Simulation summary

Zn-Hf co-doped wurtzite AlN with 4.17% Zn and 4.17% Hf on the cation sites, zero pressure, one Al$_{44}$Zn$_2$Hf$_2$N$_{48}$ SQS / r2SCAN+rVV10 (remark: this method missed its lab check) / ion-clamped dielectric constant perpendicular to c 4.39 / high-frequency dielectric constant parallel to the c axis 4.61
interstitial H near the interface of nitrided SiO2 on the polar faces of 4H-SiC, 3.5 Å into the amorphous SiO2 from interface 1, the Si face, (0001), of 4H-SiC against nitrided SiO2, bonded to 1 O at charge +1, bonded to 1 Si at charge -1 / DFT (r2SCAN) (remark: one site in one model; a metastable level in HSE06; its depth differs with its charge; the same calculation in HSE06 missed its lab check) / E$_t$ − E$_v$ (+1/0), 4H-SiC 2.48 eV
SiO$_2$ glass with six Si atoms per OH group (represented by Si$_{36}$O$_{75}$H$_6$), reaction Si-O + H2 → Si-H + H-O of one molecule with one Si-O bond, at the top of the reaction barrier for one typical 1.62 Å bond, first shell of attacked Si: 4 O, of departing O: 2 Si, starting angle at O 131° / r2SCAN+rVV10 (remark: the glass is a bond-switching model) / imaginary frequency ω$_i$ of the unstable mode in an otherwise rigid glass 996 cm^-1 / separation between the Si under attack and the departing O 1.82 Å / distance of the molecule's attacking hydrogen atom from the attacked silicon atom 1.63 Å / distance between the molecule's attacking and transferred hydrogen atoms 1.18 Å / distance of the transferred hydrogen atom from the leaving oxygen atom 1.11 Å
free-standing Hf$_{0.5}$Zr$_{0.5}$O$_2$ slab (parent phase: polar orthorhombic Pca21, orientation: (001), cation layers: 6), polar axis c, Hf and Zr in alternate planes, at -3% biaxial strain, with 1 × (OH⁻ added on the positive face and H⁺ added on the negative face) per 25 Å² cell / PBEsol on r2SCAN+rVV10 geometries (remark: not checked against measurements; rough, as the bare film leaves this phase) / ΔE$_{rxn}$ per pair of charges added to the faces (clean-slab reference, H$_2$O consumed, exothermic if negative) -0.633 eV
α-PbO2-type TiO2 with 1 Ba for Ti and 1 O vacancy in 8 formula units, lowest arrangement found, stress-free / DFT (PBEsol) (remark: the same calculation in r2SCAN+rVV10 missed its lab check; the rutile cell is partly reconstructed; the α-PbO2-type cell is probably only metastable; the α-PbO2-type cell is partly reconstructed; these methods wrongly put other TiO2 phases below rutile; the α-PbO2-type cell's phonons weren't tested) / ΔE$_{tot}$ w.r.t. the rutile-type phase -22.6 meV per formula unit
amorphous InGaZnO4 (cooled at 270 K/ps), O atom (bonded to 2 Ga and 1 Zn; 3.55 Å from the defect) at an O vacancy holding two H (charge 0; as two H on metals; the missing O was bonded to 2 In and 2 Zn; nearest metals Zn at 1.8 Å, Zn at 2.0 Å, In at 2.2 Å, Ga at 3.4 Å and Ga at 3.5 Å) / HSE06 on r2SCAN geometries (remark: such values missed their lab check; a learned potential made the glass; includes a lasting rearrangement of the glass) / NQCC C_Q for ¹⁷O 6.13 MHz
wurtzite GaN with 16.7% Gd on the cation sublattice, (0001) film, equibiaxial strain -1%, one SQS realization, cell contents Ga$_{40}$Gd$_8$N$_{48}$ / DFT (r2SCAN) (remark: not checked against measurements) / cell parameter a 3.265 Å / c lattice parameter 5.320 Å
an isolated pair of neutral Na and Sr atoms, lowest electronic state found, relative to the separate atoms / scalar-relativistic CCSD(T) (remark: not checked against measurements) / interatomic potential energy U(r) at r = 2.2 Å 2.773 eV / interatomic potential energy U(r) at r = 2.4 Å 1.827 eV / interatomic potential energy U(r) at r = 2.6 Å 1.148 eV / interatomic potential energy U(r) at r = 2.8 Å 0.649 eV / interatomic potential energy U(r) at r = 3 Å 0.275 eV / interatomic potential energy U(r) at r = 3.25 Å 0.024 eV